DFT results

O2Zr [P42/nmc, #137], tetragonal structure, in tension along [110], other stresses relaxed / r2SCAN meta-GGA (remark: past the first instability in r2SCAN) / Zr-O bond length (most elongated bond of this type) under a tensile strain of 35%: 2.985 angstrom / Zr-O bond length (most elongated bond of this type) under a tensile strain of 37.5%: 3.036 angstrom / Zr-O bond length (most elongated bond of this type) under a tensile strain of 40%: 3.093 angstrom / Zr-O bond length (most elongated bond of this type) under a tensile strain of 42.5%: 3.136 angstrom / Zr-O bond length (most elongated bond of this type) under a tensile strain of 45%: 3.193 angstrom / Zr-O bond length (most elongated bond of this type) under a tensile strain of 47.5%: 3.221 angstrom